The (010) face of VWSi4 (No. 65) (15.6 Å thick film) was studied in vdW-DF-cx, where its workfunction equals 4.44 eV.
The (11-20) face of CoCu (No. 187) (8.6 Å thick film) was studied in LDA, where its mean density of states in a window of roughly ±0.2 eV centred on EF equals 1.111 states/eV per atom, its spin polarisation in the vicinity of the Fermi level equals -66.89 % and its maximum local spin moment equals 1.714 μ_B.
The (100) face of C38-type MnAlGe (7.7 Å thick film) was studied in PBEsol, where its net magnetic moment μ equals 0.76 Bohr magnetons per atom.
SnHf2O6 (No. 21) was studied in PBE (remark: doubtful: it includes the strain energy of another functional's geometry), where its enthalpy of formation equals -2.64 eV per atom.
In2PAs (No. 156) was studied in PBE, where its calculated occupied-unoccupied gap equals 0.000 eV.
Within r2SCAN, La5Sb3 (No. 193) is found to have a cell length a of 9.588 angstrom and a length of lattice vector c of 6.670 angstrom. In experiments on it, a = 9.42, c = 6.62 Å (D8_8).
Within r2SCAN, the (11-20) face of TiNbC2 (No. 166) (7.7 Å thick film) is found to have a surface energy σ of 3.53 J/m2.
w-BN was studied in PET-OMat-S (machine-learned potential), where its enthalpy of formation equals -1.24 eV per atom. When it is measured, the formation enthalpy is -262 kJ/mol (w-BN (wurtzitic), 298 K, derived from measured w-BN to h-BN transformation enthalpy, differential scanning calorimetry).
The (001) face of diamond cubic Si (No. 227) (8.2 Å thick hydrogen-passivated film) was studied in PBEsol, where its electron affinity χ equals 3.75 eV.
The (110) face of cubic K2SiF6 (11.7 Å thick film) was studied in PBE, where its electron affinity χ equals 1.57 eV.
A neutral Hf interstitial in monoclinic HfO2 (P21/c) (24-atom cell, Hf-rich) was studied in PBE (remark: doubtful: it includes the strain energy of another functional's geometry), where its formation enthalpy equals 6.03 eV.
The (111) surface of Cu2O (Pn-3m) (7.3 Å film) was studied in PBEsol, where its avg. NN distance rNN equals 1.830 angstrom, its film thickness (nucleus to nucleus) equals 6.173 angstrom and its minimum nearest-neighbour distance equals 1.813 angstrom.
A 2D sheet of Sn2S3Se (No. 8) (thickness of 2 layers) was studied in MS2 (remark: doubtful), where its electron affinity χ equals 5.02 eV.
Within LAK, the point defect In(Mg) in MgB2TiO6 (No. 148) (1/4 substitution) is found to have a total spin moment per cell of 1 μ_B and a maximum local spin moment of 0.303 μ_B.
Within PBEsol, a neutral H interstitial in CuO (P42/mmc) (32-atom cell) is found to have a mean density of states in a window of roughly ±0.4 eV centred on EF of 0.523 states/eV per atom.
The (10-10) face of hexagonal RhB (5.8 Å thick film) was studied in PBEsol (remark: doubtful), where its mean density of states in a window of roughly ±0.2 eV centred on EF equals 0.220 states/eV per atom.